Formula  Case  Functional  Remark  Net s spin on the atom (in its PAW sphere) [electrons]  Net p spin on the atom (in its PAW sphere) [electrons]
a-InGaZnO4 (cooling rate 3 K/ps)  O atom (neighbours Zn at 1.94 Å (which has 4 O), Zn at 1.96 Å (5 O), In at 2.30 Å (5 O); 2.32 Å from the defect) at interstitial H (charge 0; as H on metal; nearest metals Zn at 1.8 Å, Zn at 1.9 Å, Ga at 2.5 Å, Zn at 2.8 Å and Ga at 3.2 Å)  LAK on r²SCAN geometries  a learned potential made the glass; the structure isn't a minimum in HSE06; this form is never the stable one in HSE06  0.006  0.178